First-principles data

| Formula | System | Method | Remark | Result |
|---|---|---|---|---|
| single O2 molecule in an interstitial position in low-density (5.53 g/cm³) amorphous InGaZnO4 | E_F = E_CBM, with respect to O2(g), site bordering a void, geometry at charge 0: spin-triplet O2, both O atoms without metal bonds | HSE | a learned potential made the glass; not checked against measurements, and a related check on crystals missed; without dispersion; one site in one model | formation energy (charge 0) 0.04 eV |
| gaseous MoCl4(OMe) | name: tetrachloro(methoxo)molybdenum | ωB97M-V without VV10//ωB97X-D3(BJ) | - | dipole moment 4.43 D |